First-principles data

K$_3$La$_3$PtO$_8$ in R-3m; r2SCAN with spin–orbit coupling; r2SCAN gap with the coupling: 1.76 eV
C$_{20}$H$_{36}$BrCuN$_4$ in I-4m2; r2SCAN with spin–orbit coupling; r2SCAN gap with the coupling: 3.68 eV
C$_{17}$H$_{11}$Br$_2$NO$_2$ in P-1; r2SCAN with spin–orbit coupling; r2SCAN gap with the coupling: 1.25 eV
CaSO$_4$·2H$_2$O in C2/c; r2SCAN with spin–orbit coupling; r2SCAN gap with the coupling: 6.35 eV
La3N2Br3 in Cmcm; r2SCAN with spin–orbit coupling; r2SCAN gap with the coupling: 1.54 eV
K2Mg2Be3F12 in P213; r2SCAN with spin–orbit coupling; r2SCAN gap with the coupling: 8.08 eV
ZnGe$_2$F$_6$ in C2/c; r2SCAN with spin–orbit coupling; r2SCAN gap with the coupling: 4.52 eV
phosphorus pentafluoride (PF$_5$) in P6$_3$/mmc; r2SCAN with spin–orbit coupling; r2SCAN gap with the coupling: 8.56 eV
KLu5Se8 in C2/m; r2SCAN with spin–orbit coupling; r2SCAN gap with the coupling: 1.81 eV
BaGeN$_2$ in Cmce; r2SCAN with spin–orbit coupling; r2SCAN gap with the coupling: 2.70 eV
FrIF2 in R-3m; r2SCAN with spin–orbit coupling; r2SCAN gap with the coupling: 2.75 eV
Rb$_2$Tl$_2$SnCl$_6$ in C2/m; r2SCAN with spin–orbit coupling; r2SCAN gap with the coupling: 2.83 eV
C$_8$H$_7$BrN$_4$ in Pca2$_1$; r2SCAN with spin–orbit coupling; r2SCAN gap with the coupling: 3.71 eV
BaHg(SeO$_3$)$_2$ in R-3; r2SCAN with spin–orbit coupling; r2SCAN gap with the coupling: 2.88 eV
Cs$_2$NaLiTe$_2$ in Ibam; r2SCAN with spin–orbit coupling; r2SCAN gap with the coupling: 2.50 eV
C12H14Cl2N2Zn in C2/c; r2SCAN with spin–orbit coupling; r2SCAN gap with the coupling: 4.13 eV